At the DD-r²SCAN level, F at an interstitial site (Fᵢ) in monoclinic HfO₂ [P2₁/c] (total spin moment of 1 μB in the 0 charge state and 0 μB in the -1 charge state, with a metastable structure in the 0 charge state) (remark: such values missed their lab check) shows a vertical emission energy if radiative (electron capture at charge 0) of 3.14 eV and a vertical photoionization energy (electron release from charge -1) of 6.34 eV.

At the HISS level, substitutional Ni (NiSi) in Si (total spin moment of 1 μB in the +1 charge state and 0 μB in the 0 charge state) (remark: the spin is unsure; a lower electronic state was found; such values missed their lab check) shows a vertical emission energy if radiative (electron capture at charge +1) of 0.99 eV, a vertical photoionization energy (electron release from charge 0) of 1.38 eV and a vertical photoionization energy (hole release from charge +1) of 0.43 eV.

At the DD-r²SCAN level, a Fe substitutional on Si (FeSi) in alpha-quartz SiO₂ (total spin moment of 5 μB in the -1 charge state and 4 μB in the -2 charge state) (remark: such values missed their lab check) shows a vertical emission energy if radiative (electron capture at charge -1) of 0.38 eV, a vertical photoionization energy (electron release from charge -2) of 2.96 eV, a vertical emission energy if radiative (hole capture at charge -2) of 7.62 eV and a vertical photoionization energy (hole release from charge -1) of 10.20 eV.

According to HISS, a Hg substitutional on Ga (HgGa) in monoclinic Ga₂O₃ (Ga site in a shell of 6 O, mean radius 2.00 Å, charge states +1 and 0 with net moments of 2 μB and 1 μB respectively) (remark: the host also self-traps holes; such values missed their lab check) has a vertical emission energy if radiative (hole capture at charge 0) of 0.63 eV and a vertical photoionization energy (hole release from charge +1) of 2.49 eV.